* 2H-copper aluminum oxide (space group P6_3/mmc), substitutional rhodium on the copper site (Rh_Cu), 25% Rh doping: rSCAN calculated gap between filled and empty levels 0.000 eV
* HgZn3SeTe3 (space group Amm2), substitutional indium on the zinc site (In_Zn) (next to 1 Se and 3 Te), 1 of 12 replaced: DFT-PBEsol calculated gap between filled and empty levels 0.000 eV
* gallium aluminum antimonide Ga6AlSb7 (space group R3), neutral antimony vacancy (V_Sb) (site 3 of 3), supercell of 28 atoms: DFT-HSE06 calculated gap between filled and empty levels 0.000 eV
* niobium selenide Nb2Se, substitutional antimony on the niobium site (Sb_Nb) (13-fold site) in a sheet, 1 of 16 replaced: vdW-DF-cx calculated gap between filled and empty levels 0.000 eV